Simulation summary

Task: estimate the HSE06 hybrid DFT result for hexagonal CePdBi [P6₃/mmc].
Answer: calculated electronic band gap 0.0 eV

Q: What does HISS give for tetragonal Ca₃LaFe₄C₄ [I4mm]?
A: The calculated electronic band gap is 0.0 eV.

Task: estimate the HSE06 hybrid DFT result for tetragonal Mg₂Cd₃ZnS₆ [P4̄m2].
Answer: calculated electronic band gap 2.9 eV

Task: estimate the DFT-LDA result for rhombohedral GeAs₂Te₄ [R3̄m].
Answer: calculated electronic band gap 0.2 eV

Task: estimate the vdW-DF2 result for SrAu2AgAl2 [C2/m].
Answer: calculated electronic band gap 0.0 eV

Q: What does r2SCAN+SOC give for orthorhombic RuIr₅ [Cmmm] (+3% biaxial strain parallel to (001), zero out-of-plane strain)?
A: The calculated electronic band gap is 0.0 eV.

Task: estimate the SOGGA result for TiNbPd4 [Cmmm].
Answer: calculated electronic band gap 0.0 eV

Task: estimate the HISS result for monoclinic Ta₂CuPdAl₂ [C2/m].
Answer: calculated electronic band gap 0.0 eV

Task: estimate the HSE06 hybrid DFT result for rhombohedral Sc₃In₃HfSe₈ [R3̄m].
Answer: calculated electronic band gap 0.6 eV

Q: What does HSE06 hybrid DFT give for rhombohedral SrSnS₂ [R3̄m] (at the lattice parameters of SrPbS₂)?
A: The calculated electronic band gap is 2.0 eV.

Task: estimate the r2SCAN+D4 result for monoclinic SrGa₄Se₇ [C2/c].
Answer: calculated electronic band gap 1.3 eV

Q: What does r2SCAN+rVV10 give for tetragonal LiNi₂P₂ [I4/mmm] (+4.5% (001) biaxial strain)?
A: The calculated electronic band gap is 0.0 eV.

Q: What does HSE06 hybrid DFT give for tetragonal BaO₂ (uniaxially strained by -3% along [100])?
A: The calculated electronic band gap is 3.9 eV.

Task: estimate the r2SCAN+rVV10 result for tetragonal KAuC₂ [P4₂/mmc] (-1.2% (001) biaxial strain).
Answer: calculated electronic band gap 2.0 eV

Q: What does LDA (VWN) give for orthorhombic Y₂Cu₂Ga [Cmmm]?
A: The calculated electronic band gap is 0.0 eV.

Task: estimate the HSE12s result for monoclinic Hg₂Ag₃ [C2/m].
Answer: calculated electronic band gap 0.0 eV